Computed values

At the GGA-PBEsol level, AuInCr4Se8 [F-43m] shows an energy of formation of -0.43 eV/atom.

According to PET-OMAD-S (machine-learned potential), AuSn<sub>8</sub>Sb [#21] ((001) biaxial strain, ε = -2.4%) has a volume of 26.2 Å³/atom.

According to LDA, PZT 50/50 [#99] ((001) biaxial strain, ε<sub>∥</sub> = +2.4%, ε<sub>⊥</sub> = 0) has a hole mass (harmonic mean over directions) of 0.598 m_e.

At the GGA-PBEsol level, BiRuO<sub>3</sub> [#99] shows a volume of 12.6 Å³/atom.